At the phonons alone in PBEsol, at 300 K level, Y2InH2 (I4/mmm) shows an electron mean free path at 300 K of 10.2 nm. According to phonons alone in PBEsol, at 300 K, RuGa2 (I4/mmm) has an electron mean free path at 300 K of 28.4 nm. At the phonons alone in PBEsol, at 300 K level, AcB6 (Pm-3m) shows an electron mean free path at 300 K of 35.6 nm. At the phonons alone in PBEsol, at 300 K level, SrGaAl (P-6m2) shows an electron mean free path at 300 K of 6.6 nm. According to phonons alone in r²SCAN, at 300 K, tetragonal MoGe2 has an electron mean free path at 300 K of 23.2 nm. At the phonons alone in PBEsol, at 300 K level, ZrTiAs (I4/mmm) shows an electron mean free path at 300 K of 9.2 nm. According to phonons alone in PBEsol, at 300 K, Ti2AlC MAX phase (P6_3/mmc) has an electron mean free path at 300 K of 15.8 nm. At the phonons alone in PBEsol, at 300 K level, CaNbN2 (R-3m) shows an electron mean free path at 300 K of 1.8 nm. According to phonons alone in PBEsol, at 300 K, ScCuSn (P63mc) has an electron mean free path at 300 K of 27.1 nm. At the phonons alone in PBEsol, at 300 K level, ScMg2NbC (P3m1) shows an electron mean free path at 300 K of 10.8 nm. According to phonons alone in PBEsol, at 300 K, Ca2YbGa2H2 (I4/mmm) has an electron mean free path at 300 K of 5.8 nm. At the phonons alone in PBEsol, at 300 K level, Ni3Pd3Ge2Si (P-62m) shows an electron mean free path at 300 K of 11.7 nm. At the phonons alone in PBEsol, at 300 K level, LiIrSi4 (I4/mcm) shows an electron mean free path at 300 K of 26.6 nm.